Simulation summary

| compound | system | functional | remark | result |
|---|---|---|---|---|
| SiHOC(CH3)(CHC(CH3)(O)) adsorbed on Ru(10-11) | - | rev-vdW-DF2 | this method missed its lab check; some starts fell apart, so it may be short-lived | formation energy relative to CH4(g), H2O(g), SiH4(g) and H2(g) 1.55 eV |
| CH2OH* on N(CH3)2-precovered Mo(110), 4.5 N(CH3)2 nm⁻² | A = 1.12 nm² | r²SCAN+rVV10//rev-vdW-DF2 | the same calculation in rev-vdW-DF2 missed its lab check on clean surfaces; the layer rearranges into a higher form than its reference, and a lower one may exist | formation energy referenced to gas-phase CH4, H2O and H2 1.14 eV; change in adsorption energy relative to the clean surface (positive = weaker binding) 0.68 eV |
| interstitial H near the interface of HfO2/SiO2 on Si0.75Ge0.25(001) strained to Si | 0.5 Å into the Si0.75Ge0.25 from interface 4, the lower (001) face of Si0.75Ge0.25 against SiO2, bonded to 1 Si at charge +1, bonded to 1 Si at charge -1, Fermi level at the VBM of Si0.75Ge0.25, against H2 molecules | DFT (r2SCAN) | one site in one model; not checked against measurements | E_f (q = +1) 0.79 eV; E_f (q = 0) 1.16 eV; E_f (q = -1) 1.19 eV |
| V_O filled by one H in low-density amorphous InGaZnO4 (mass density 5.24 g/cm³) | site-averaged, Fermi level at the conduction band minimum (n-type limit), ½O2 and ½H2 references | HISS | a learned potential made the glass; not checked against measurements | E_f (q = +1) 3.88 eV |
| CH adsorbate on the mixed molybdenum/nitrogen termination of beta-Mo2N(001) | - | rev-vdW-DF2 | this method missed its lab check | ΔEf [CH4(g)/H2(g) reference] 0.33 eV |
| RhH(PF3)2 on the (111) surface of rhodium | - | optB88-vdW//rev-vdW-DF2 | the same calculation in rev-vdW-DF2 missed its lab check; a bond is so stretched that an adsorbate may be little more than its pieces; a ligand is bound by another atom than usual | formation energy (reference phases: Rh(s), HF(g), PH3(g), H2(g)) -5.66 eV |
| ScCp adsorbed on Al/Sc-terminated Al3Sc(111) | - | optB88-vdW//rev-vdW-DF2 | the same calculation in rev-vdW-DF2 missed its lab check | E_f [reference phases: Sc(s), CH4(g), H2(g)] 3.52 eV |
| CH2CN/δ-Ni2Si(100) (Ni-terminated, axes b < a < c) | - | r²SCAN+rVV10//rev-vdW-DF2 | the same calculation in rev-vdW-DF2 missed its lab check | formation energy referenced to gas-phase CH4, NH3 and H2 2.85 eV |
| Hf(NH) adsorbed on Hf/N-terminated HfN(100) | - | r²SCAN+rVV10//rev-vdW-DF2 | the same calculation in rev-vdW-DF2 missed its lab check; the program warned about an electronic state | E_f [reference phases: Hf(s), NH3(g), H2(g)] -0.04 eV |
| F on O's site in amorphous In-Zn oxide (In:Zn = 1:1) | at an O site originally bonded to Zn at 1.86 Å, Zn at 1.88 Å, In at 2.07 Å, Fermi level at the conduction band minimum, against ½F2 and ½O2 | HISS | a learned potential made the glass; not checked against measurements; one site in one model | E_f (q = +1) -0.53 eV; E_f (q = -1) 0.16 eV |
| near-interface oxygen vacancy in a-HfO2/a-InGaZnO4 | at a depth of 4.1 Å in amorphous InGaZnO4 from interface 2, with 1 Ga and 3 In nearest neighbors, EF = E_VBM of a-InGaZnO4, relative to molecular O2 | HISS | one site in one model; the defect moves or rebonds away from this site; a nearby site is lower; a lower state of another sort isn't counted; a lower structure may be missing; not checked against measurements | E_f (q = +2) -3.26 eV |
| CH3N(C)CH2CNCH3 on the (111) surface of nickel | - | r²SCAN+rVV10//rev-vdW-DF2 | the same calculation in rev-vdW-DF2 missed its lab check | formation energy referenced to gas-phase CH4, NH3 and H2 5.78 eV |
| RuH2(PF3)2 adsorbed on Ru/Si-terminated CsCl-type RuSi(110) | - | RPBE//rev-vdW-DF2 | the same calculation in rev-vdW-DF2 missed its lab check | formation energy (reference phases: Ru(s), HF(g), PH3(g), H2(g)) -3.45 eV |
| interstitial F in amorphous In-Ga-O with an In/Ga atomic ratio of 2/1 | fluoride site in the -1 state, F–cation distances 1.93 Å (Ga), 2.18 Å (In), 2.48 Å (In), EF at the CB edge, vs. ½F2 | HSE06 (relaxed in HSE06) | a learned potential made the glass; not checked against measurements; one site in one model; includes a lasting rearrangement of the glass | E_f (q = -1) -2.63 eV |
| amorphous Ga2O3 with one O atom replaced by N | on a threefold O site with Ga neighbors at 1.86, 1.86 and 1.91 Å in the pristine host, Fermi energy at the conduction band edge, with respect to ½N2 and ½O2 | DFT (r2SCAN) | a learned potential made the glass; not checked against measurements, and a related check on crystals missed; one site in one model; includes a lasting rearrangement of the glass | E_f (q = +1) 5.32 eV |
| acac adsorbed on Co/Si-terminated CoSi(100) | acac: acetylacetonate | RPBE//rev-vdW-DF2 | the same calculation in rev-vdW-DF2 missed its lab check | formation energy referenced to gas-phase CH4, H2O and H2 5.94 eV |
| CH3C(CH2)N adsorbed on W(110) | - | r²SCAN+rVV10//rev-vdW-DF2 | the same calculation in rev-vdW-DF2 missed its lab check | formation energy referenced to gas-phase CH4, NH3 and H2 0.68 eV |
| Cl on O's site in amorphous In-Ga-Zn oxide (In:Ga:Zn = 2:2:1) | at an O site originally bonded to Ga at 1.83 Å, Ga at 1.87 Å, In at 2.19 Å, Fermi level at the conduction band minimum, against ½Cl2 and ½O2 | HISS | a learned potential made the glass; not checked against measurements; one site in one model | E_f (q = +1) 3.62 eV; E_f (q = -1) 3.59 eV |
| SiClN(CH3)2 on the Si-terminated IrSi(011) surface (axes b < a < c) | - | optB88-vdW//rev-vdW-DF2 | the same calculation in rev-vdW-DF2 missed its lab check | E_f vs. CH4(g), NH3(g), SiH4(g), HCl(g) and H2(g) -1.83 eV |
| interstitial F in amorphous In-Ga-O with an In/Ga atomic ratio of 1/1 | site where it relaxes to a fluoride ion in the -1 charge state, d(F–In) = 2.21, 2.32, 2.39 Å, EF = EC, μ_F = ½E(F2) | HSE06 (relaxed in HSE06) | a learned potential made the glass; not checked against measurements; one site in one model | E_f (q = -1) -3.09 eV |
| Ta(NH)F4_ad on N-term. ε-TaN(10-11) | - | RPBE//rev-vdW-DF2 | the same calculation in rev-vdW-DF2 missed its lab check; some starts fell apart, so it may be short-lived | formation energy (reference phases: Ta(s), HF(g), NH3(g), H2(g)) -6.96 eV |
| interstitial O in amorphous In-Zn oxide (In:Zn = 1:3) | at a site where it rests at charge 0 as a peroxide ion, with O bonded to Zn at 1.94 Å, In at 2.17 Å, and O bonded to Zn at 1.98 Å, In at 2.24 Å, In at 2.63 Å, Fermi level at the conduction band minimum, against ½O2 | HSE06 (relaxed in HSE06) | a learned potential made the glass; not checked against measurements, and a related check on crystals missed; one site in one model; includes a lasting rearrangement of the glass | E_f (q = -2) -0.35 eV |
| AlH on the (111) surface of iridium | - | r²SCAN+rVV10//rev-vdW-DF2 | the same calculation in rev-vdW-DF2 missed its lab check | ΔEf vs. Al(s) and H2(g) -1.85 eV |
| Si vacancy near the interface of SiO2 on Si(001) under 1.5% biaxial compression | on the Si side, 7.7 Å from interface 1, site with 4 Si nearest neighbors, Fermi level at the Si valence band maximum, Si reservoir | hybrid DFT (HSE06) | one site in one model; not checked against measurements | E_f (q = +2) 4.10 eV; E_f (q = +1) 3.79 eV; E_f (q = 0) 3.75 eV; E_f (q = -1) 4.34 eV; E_f (q = -2) 5.15 eV |
| Mo(CO)4 adsorbed on Si-terminated t-MoSi2(112) | - | optB88-vdW//rev-vdW-DF2 | the same calculation in rev-vdW-DF2 missed its lab check; some starts fell apart, so it may be short-lived | formation energy (reference phases: Mo(s), CH4(g), H2O(g), H2(g)) 5.68 eV |
| O-site N dopant in amorphous InGaZnO (In/Ga/Zn = 10/1/1) | on a threefold O site with In neighbors at 2.09, 2.15 and 2.18 Å in the pristine host, Fermi energy at the conduction band edge, with respect to ½N2 and ½O2 | DFT (r2SCAN) | a learned potential made the glass; not checked against measurements, and a related check on crystals missed; one site in one model | E_f (q = +1) 5.09 eV; E_f (q = -1) 4.47 eV |
| CHNH adsorbed on Si-terminated Mo3Si(110) | - | RPBE//rev-vdW-DF2 | the same calculation in rev-vdW-DF2 missed its lab check | formation energy referenced to gas-phase CH4, NH3 and H2 2.06 eV |
| interstitial F in amorphous In-Ga-Zn oxide (In:Ga:Zn = 1:4:1) | mean over sites, Fermi level at the conduction band minimum, against ½F2 | HISS | a learned potential made the glass; not checked against measurements | E_f (q = -1) -4.04 eV |
| O_i defect in amorphous In-Ga-Zn oxide, cation ratio In:Ga:Zn = 2:3:1 | EF = Ec, μ = ½E(O2), O_a–O_b peroxo species when q = 0, r(O_a–Ga) = 1.93, 1.96 Å, r(O_b–Ga) = 2.00, 2.07 Å | HSE06 (relaxed in HSE06) | a learned potential made the glass; not checked against measurements, and a related check on crystals missed; one site in one model | E_f (q = 0) 1.01 eV |
| Ga_Hf near the a-HfO2/a-InGaZn4O7 interface | 6.1 Å into the amorphous HfO2 from interface 1, at a site bonded to 7 O, Fermi level at the VBM of amorphous InGaZn4O7, against α-Ga and hcp Hf | hybrid DFT (HSE06) | one site in one model; includes a wider rearrangement of the stack; a hybrid's energy for a metal is a doubtful reference; not checked against measurements | E_f (q = +1) 5.08 eV |
| F dopant at the O site of amorphous Ga-Zn-O with cation ratio Ga:Zn = 1:1 | O site, d(O–Ga) = 1.83, 1.88 Å and d(O–Zn) = 1.99 Å in the pristine structure, EF = E_CBM, chemical potentials from ½F2 and ½O2 | hybrid DFT (HSE06) | a learned potential made the glass; not checked against measurements; one site in one model | E_f (q = +1) 0.33 eV |
| Ni(tmeda) adsorbed on Ni/Si-terminated NiSi(111) | tmeda: tetramethylethylenediamine | optB88-vdW//rev-vdW-DF2 | the same calculation in rev-vdW-DF2 missed its lab check | formation energy (reference phases: Ni(s), CH4(g), NH3(g), H2(g)) 3.00 eV |